Task: estimate the DFT-PBE result for Fe3RuSc2 in P63/mmc, no. 194.
Answer: lattice parameter along the a axis 4.913 Å and unit cell dimension c 8.355 Å

Task: estimate the DFT (LDA) result for NaCoZr2H11 in C2/m.
Answer: E_form -0.30 eV atom⁻¹

Q: What does SevenNet-l3i5 (machine-learned potential) give for WHfN2 in P-3m1, no. 164 ((10-10)-plane biaxial strain: -0.5%)?
A: The energy difference ΔE with respect to the unstrained lattice is 0.881 meV/atom and the half-trace of the in-plane stress tensor (compression negative) is -2.433 GPa.

Task: estimate the DFT-PBE result for a freestanding sheet of InSbSTe2 (remark: doubtful).
Answer: IP 5.28 eV